First-principles data

Crystal & Space group & experiment & Theory & Result \\
\hline
monoclinic Ag2CuNiF6 & P2_1/c, no. 14 & - & r²SCAN+U & band gap pressure coefficient -26.3 meV/GPa; calculated V(dE_g/dV) 2.19 eV; calculated hydrostatic deformation potential of the lowest direct gap (dE/d ln V) 2.19 eV; d ln μ/d ln V of the magnetic moment μ 0.06; bulk modulus under hydrostatic loading 83.5 GPa \\
B2 KF & - & bulk modulus = 37 GPa (B2, high-pressure phase, extrapolated to zero pressure, static compression) & DFT (r2SCAN) & band gap pressure coefficient 191 meV/GPa; calculated V(dE_g/dV) -8.15 eV; calculated hydrostatic deformation potential of the lowest direct gap (dE/d ln V) -7.88 eV; bulk modulus under hydrostatic loading 42.6 GPa \\
tetragonal GaCrIrO6 & P4_2nm, no. 102 & - & r²SCAN+U & band gap pressure coefficient -2.7 meV/GPa; calculated V(dE_g/dV) 0.64 eV; calculated hydrostatic deformation potential of the lowest direct gap (dE/d ln V) 0.63 eV; d ln μ/d ln V of the magnetic moment μ 1.19; bulk modulus under hydrostatic loading 232 GPa \\
triclinic Ba2Cu2GaF12 & P-1, no. 2 & - & DFT (r2SCAN) & band gap pressure coefficient -2.1 meV/GPa; calculated V(dE_g/dV) 0.14 eV; calculated hydrostatic deformation potential of the lowest direct gap (dE/d ln V) 0.19 eV; d ln μ/d ln V of the magnetic moment μ 0.03; bulk modulus under hydrostatic loading 64.7 GPa \\
AgInO(SeO4) & C2/c & - & DFT (r2SCAN) & band gap pressure coefficient 10.4 meV/GPa; calculated V(dE_g/dV) -0.65 eV; calculated hydrostatic deformation potential of the lowest direct gap (dE/d ln V) -0.10 eV; bulk modulus under hydrostatic loading 62.8 GPa \\
CaAgF4 & I41/a & - & DFT (r2SCAN) & band gap pressure coefficient 0.4 meV/GPa; calculated V(dE_g/dV) -0.02 eV; calculated hydrostatic deformation potential of the lowest direct gap (dE/d ln V) -0.50 eV; d ln μ/d ln V of the magnetic moment μ -0.13; bulk modulus under hydrostatic loading 53.9 GPa \\
monoclinic Ba2Sr3As4 & P2_1/c, no. 14 & - & r²SCAN+rVV10 & band gap pressure coefficient -32.7 meV/GPa; calculated V(dE_g/dV) 1.32 eV; calculated hydrostatic deformation potential of the lowest direct gap (dE/d ln V) 1.43 eV; bulk modulus under hydrostatic loading 40.3 GPa \\
monoclinic Au2ZrTe3 & C2/m, no. 12 & - & r²SCAN+rVV10 & band gap pressure coefficient -31.7 meV/GPa; calculated V(dE_g/dV) 1.44 eV; calculated hydrostatic deformation potential of the lowest direct gap (dE/d ln V) 1.44 eV; bulk modulus under hydrostatic loading 45.5 GPa \\